First-principles data

Calculations on an N atom (in C11H24HfN3, which has no bond to the surface; bonded to H, 2 C and Hf; donating 2 H bonds to O) of reacted HfCp(NMe2)3 (turned into C11H24HfN3 (with H from the slab, with no bond to the surface)) on TiN(111), with a full layer of O in the places of the next N, and H on one O in three (coverage 0.62 per nm²) with r2SCAN ΔSCF on r2SCAN+rVV10 geometries (remark: not checked against measurements; an idealized termination; other products may be lower) yield an initial-state part of the N 1s shift (relative to N bonded to 2 C and Hf in gaseous HfCp(NMe2)3, a mean over 3 such atoms, after adding the adsorbate-free surface's work function) of 3.13 eV.